Calculations on Y₅NiAu₄(101) surface [P4/mmm] (10.3 Å film) with DFT (r2SCAN) yield a surface energy per unit area of 1.24 J m⁻².
Calculations on Ru₂Pt₃(10-11) surface [R-3m] (4.7 Å film) with MACE-MPA-0 (machine-learned potential) yield a surface energy per unit area of 2.20 J m⁻².